Simulation summary

When S on O's site near the interface of amorphous HfO2 on monolayer MoS2 (5.5 Å into the amorphous HfO2 from interface 2, at a site bonded to 3 Hf) is calculated with r2SCAN+rVV10 (remark: one site in one model; not converged with the cell's size; its depth differs with its charge; the same calculation in HSE06 missed its lab check), the +4/+2 transition energy above the valence-band top of single-layer MoS2 is 0.79 eV and the +2/0 transition energy above the valence-band top of single-layer MoS2 is 1.40 eV. We ran r2SCAN+rVV10 on near-interface V_S, amorphous Al2O3 on 1L MoS2 (1.5 Å deep in single-layer MoS2 (interface 1), Mo-coordinated site, CN = 3) (remark: one site in one model; one charge is only metastable; a broken-symmetry spin state; the same calculation in HSE06 missed its lab check) and found that its -1/-2 transition energy above the valence-band top of single-layer MoS2 is 1.83 eV. When a near-interfacial O_i defect in the a-SiO2/single-layer MoS2 heterostructure (7.8 Å past interface 2 into the amorphous SiO2, for q = 0 bound to 1 O + 1 Si, for q = -2 bound to 2 Si) is calculated with HSE06+D3(BJ) (remark: one site in one model; this method missed its lab check), the 0/-2 transition energy above the valence-band top of single-layer MoS2 is 1.03 eV, the E_CBM(monolayer MoS2) − ε(0/-2) is 1.09 eV, the (0/-2) charge transition level above the VBM of amorphous SiO2 is 3.77 eV and the energy from the 0/-2 transition level up to the amorphous SiO2 CBM is 3.70 eV.